Calculated properties

Formula, Space group, Case, Method, Remark, Result, expt.
WRuO₄, Cmmm, external pressure of 8 GPa, SCAN, -, electronic DOS in a window of about ±0.2 eV centered on the Fermi energy 0.366 states/eV per atom, -
Si, C2/m, +2.4% uniaxial strain along [100], optB88-vdW, -, hole eff. mass (directional harmonic avg.) 0.254 m_e, unstrained Si (phase not stated): hole mass = 0.16 m_e (lowest hole mass)
BaPb₃, Pm3̄m, -, r2SCAN, -, frequency of the lowest Γ-point optical mode (negative values denote imaginary frequencies) -57.87 cm^-1, -
4H-SiC, P6₃mc, "initial space group P63mc, form 1", PBE, doubtful: it includes the strain energy of another functional's geometry, formation energy -0.2 eV per atom, "formation enthalpy = -66.6 kJ/mol, or -0.345 eV/atom (4H)"